Computed values

B3LYP-D4/C-PCM run on first transition state in the aqueous cleavage of the Si-O bond of Si(CH3)2(OH)-OSi(OH)3 (a cluster model of a low-k organosilicate) by water, 3 further explicit waters, in pure water, associative path; at this point: Si-O forms and 2 H transfers finished: interatomic distance r(Si-O) for the bond to the departing group = 1.842 Å, modulus of the imaginary frequency ωi = 769 cm-1, forming Si–O bond distance = 1.889 Å, angle between the forming bond and the leaving-group bond = 172 °